Computed values

Crystal & Space group & System & Functional & Remark & Result & experiment \\
\hline
BeHg2ZnTe4 & R3m & - & DFT-r2SCAN & - & lowest ω$_{opt}$(Γ) (< 0 if imaginary) 16.93 cm^-1 & - \\
2H-silicon & - & biaxial ε$_∥$ = +1%, (11$\bar{2}$0) plane & spline MEAM (force field) & - & lowest ω$_{opt}$(Γ) (< 0 if imaginary) 147.2 cm^-1 & - \\
CoEuGe$_3$ & I4mm & - & DFT-PBEsol & - & lowest ω$_{opt}$(Γ) (< 0 if imaginary) 99.04 cm^-1 & - \\
Ca2SrBr6 & P-62m & - & vdW-DF2 & - & lowest ω$_{opt}$(Γ) (< 0 if imaginary) -83.54 cm^-1 & - \\
Cu$_3$GaSc$_2$ & R$\bar{3}$m & - & DFT-PBEsol & - & lowest ω$_{opt}$(Γ) (< 0 if imaginary) 110.1 cm^-1 & - \\
BBaCuSe$_3$ & C2/m & - & DFT-PBEsol & - & lowest ω$_{opt}$(Γ) (< 0 if imaginary) -39.33 cm^-1 & - \\
LuAP & R$\bar{3}$c & lattice fixed to that of LaAlO$_3$ & DFT-r2SCAN & - & lowest ω$_{opt}$(Γ) (< 0 if imaginary) -133.6 cm^-1; average high-frequency dielectric constant 3.929; direction-averaged n(0) 1.982; birefringence (n$_e$ − n$_o$) -0.036 & unstrained LuAlO3 (Pnma): refractive index 1.94 (298 K, Ce-activated) \\
AgLa$_3$O$_6$ & P2/m & - & DFT-r2SCAN & - & lowest ω$_{opt}$(Γ) (< 0 if imaginary) 48.40 cm^-1; average high-frequency dielectric constant 5.233; direction-averaged n(0) 2.288 & - \\
boron nitride & P$\bar{6}$m2 & - & DFT (LDA) & - & lowest ω$_{opt}$(Γ) (< 0 if imaginary) 55.50 cm^-1 & - \\
PdFeOTe & P4/nmm & - & DFT-PBEsol & - & lowest ω$_{opt}$(Γ) (< 0 if imaginary) 35.10 cm^-1 & - \\
InBiO4 & P2/c & +3% biaxial strain in the (001) plane & PET-OMAD-S (machine-learned potential) & - & lowest ω$_{opt}$(Γ) (< 0 if imaginary) 100.8 cm^-1 & - \\
O$_5$Sc$_2$Sr$_2$ & P4/mmm & - & MACE-MPA-0+D3(BJ) (machine-learned potential) & - & lowest ω$_{opt}$(Γ) (< 0 if imaginary) -51.92 cm^-1 & - \\
CZTSe & I$\bar{4}$2m & -2.4% [110] uniaxial strain & DFT-r2SCAN & - & lowest ω$_{opt}$(Γ) (< 0 if imaginary) 58.66 cm^-1 & - \\
Cl$_6$GaMgTl & P312 & - & DFT-HSE06 & - & lowest ω$_{opt}$(Γ) (< 0 if imaginary) 36.56 cm^-1 & - \\
GeSSe & I2$_1$2$_1$2$_1$ & - & DFT (LDA) & doubtful: it relaxed to a cell whose proportions differ from the given one's by over 8% & lowest ω$_{opt}$(Γ) (< 0 if imaginary) 46.31 cm^-1 & - \\
Al$_2$As$_2$InP & Imm2 & - & DFT-r2SCAN & - & lowest ω$_{opt}$(Γ) (< 0 if imaginary) 80.68 cm^-1; mean phonon thermal conductivity κ$_{ph}$ at a temperature of 300 K 27.44 W/mK; average κ$_L$ at 300 K (isotopically pure) 27.49 W/mK & - \\
ordered GeS$_{0.4}$Se$_{0.6}$ & I4/mmm & - & DFT-PBEsol & - & lowest ω$_{opt}$(Γ) (< 0 if imaginary) -99.46 cm^-1 & - \\
thortveitite-type scandium pyrogermanate & - & - & DFT-r2SCAN & doubtful: two programs disagree under PBEsol & lowest ω$_{opt}$(Γ) (< 0 if imaginary) 31.76 cm^-1 & - \\
AgCuFr$_2$S$_4$Ti & C222 & +2% [010] uniaxial strain & DFT-r2SCAN & - & lowest ω$_{opt}$(Γ) (< 0 if imaginary) 18.54 cm^-1; average high-frequency dielectric constant 4.834; direction-averaged n(0) 2.199 & - \\
barium zincate & P3$_1$21 & -3.6% strain along [0001], no Poisson relaxation & DFT-PBEsol & - & lowest ω$_{opt}$(Γ) (< 0 if imaginary) 75.71 cm^-1; average high-frequency dielectric constant 4.278; direction-averaged n(0) 2.068; birefringence (n$_e$ − n$_o$) 0.003 & - \\
rutile-type zirconium oxide & - & under 8 GPa & rigid-ion Morse (force field) & - & lowest ω$_{opt}$(Γ) (< 0 if imaginary) 109.4 cm^-1 & - \\
ordered WGe$_{0.5}$Si$_{0.5}$ & Fm$\bar{3}$m & - & MACE-MPA-0 (machine-learned potential) & - & lowest ω$_{opt}$(Γ) (< 0 if imaginary) 63.51 cm^-1 & - \\
Na$_2$O$_4$RbSb & I$\bar{4}$2m & biaxial ε$_∥$ = +3%, (001) plane & DFT-r2SCAN & - & lowest ω$_{opt}$(Γ) (< 0 if imaginary) 96.94 cm^-1; average high-frequency dielectric constant 2.691; direction-averaged n(0) 1.641; birefringence (n$_e$ − n$_o$) 0.015 & - \\
AgCu$_5$ & P$\bar{6}$m2 & - & PET-OMAD-S (machine-learned potential) & - & lowest ω$_{opt}$(Γ) (< 0 if imaginary) 48.40 cm^-1 & - \\
Ga$_2$GeMgN$_4$ & I$\bar{4}$2m & -0.5% [001] uniaxial strain & DFT-r2SCAN & - & lowest ω$_{opt}$(Γ) (< 0 if imaginary) 208.2 cm^-1 & - \\
Br$_2$CdCl$_2$Li$_2$ & Cmmm & - & DFT-r2SCAN & - & lowest ω$_{opt}$(Γ) (< 0 if imaginary) 58.30 cm^-1; average high-frequency dielectric constant 3.253; direction-averaged n(0) 1.804 & - \\
BaLa$_2$Mg$_3$ & P4/mmm & -4.5% [110] uniaxial strain & HISS & - & lowest ω$_{opt}$(Γ) (< 0 if imaginary) 54.51 cm^-1 & - \\
AsCd$_2$O$_6$Y & R3 & - & DFT-PBEsol & - & lowest ω$_{opt}$(Γ) (< 0 if imaginary) 79.46 cm^-1; average high-frequency dielectric constant 4.801; direction-averaged n(0) 2.191; birefringence (n$_e$ − n$_o$) -0.059 & - \\
ZnAg2SiTe4 & I-42m & - & DFT-r2SCAN & - & lowest ω$_{opt}$(Γ) (< 0 if imaginary) 36.15 cm^-1; mean phonon thermal conductivity κ$_{ph}$ at a temperature of 300 K 1.470 W/mK; lattice thermal conductivity perpendicular to the c axis at 300 K 1.623 W/mK; c-axis component of the lattice thermal conductivity tensor at 300 K 1.165 W/mK; average κ$_L$ at 300 K (isotopically pure) 1.501 W/mK & - \\
WZn$_7$ & Fm$\bar{3}$m & - & PET-OMat-S (machine-learned potential) & - & lowest ω$_{opt}$(Γ) (< 0 if imaginary) 66.59 cm^-1 & - \\
Cu$_4$W & I4/m & - & DFT-PBEsol & - & lowest ω$_{opt}$(Γ) (< 0 if imaginary) 135.3 cm^-1; basal-plane resistivity due to electron-phonon scattering at 300 K 36.81 μΩ cm; c-axis electron-phonon resistivity at 300 K 35.60 μΩ cm; electron-phonon coupling constant λ 0.322; electronic mean free path at T = 300 K 3.871 nm & - \\
CHf$_3$O$_2$ & Immm & - & CHGNet 0.3.0 (machine-learned potential) & - & lowest ω$_{opt}$(Γ) (< 0 if imaginary) -74.98 cm^-1 & - \\